* Ir in Fm-3m, in tension along [210], other stresses relaxed: r2SCAN meta-GGA (remark: past the first instability in r2SCAN) transverse strain along [001] at 8.8% tensile strain -2.9 %, transverse strain along [001] at 10% tensile strain -3.5 %, transverse strain along [001] at 11.2% tensile strain -4.2 %, transverse strain along [001] at 12.5% tensile strain -5.0 %
* H at an interstitial site in amorphous In-Ga-Zn oxide (In:Ga:Zn = 5:1:6 at. ratio), 162-atom sample no. 1, Fermi level at the conduction band minimum, against ½H2: HISS (remark: a learned potential made the glass; the activation energy is too high, to judge by measurements; the highest saddle's energy is only estimated) sum of the lowest formation energy and the long-range migration barrier, charge +1 0.32 eV